DFT results

NiCu2Al (F-43m), at 1.5 GPa by PBEsol (remark: without LO-TO splitting) → top zone-centre optical mode 320 1/cm